At the DFT-PBE level, FeGa2 (space group P4/mmm) (remark: without LO-TO splitting) shows a highest zone-center phonon frequency of 246 cm-1.